DFT results

cubic Fe$_{3}$Sb in Fm-3m | r2SCAN + spin-orbit coupling | spin magnetisation 1.57 T
cubic CoNiTi$_{4}$ in F-43m | r2SCAN meta-GGA | quadrupole coupling size (Ni) 6.36 MHz | highest NQR line (Ni) 3.18 MHz